DFT results

transition-state theory on r2SCAN+rVV10 (no better than guessing on published processes) run on bare W(110) versus amorphous Si₃N₄ with 4.3 NH₂ and 4.3 NH per nm², initial uptake of Hf(NO3)4 after the inhibitor acetic acid (100 Pa; a layer with a one-molecule gap in each cell wherever it stays), precursor at 10 Pa (remark: this method missed its lab check on sticking probabilities; first steps on ideal surfaces, not a film's selectivity; one patch of a glass that a learned potential made; the slab has a lower form; this approach missed its lab check on selectivity; uptake on W(110) is rough) finished: log10 of the W(110)/Si₃N₄ uptake rate ratio at 250 °C = 6.0, log10 of the W(110)/Si₃N₄ uptake rate ratio at 350 °C = 6.2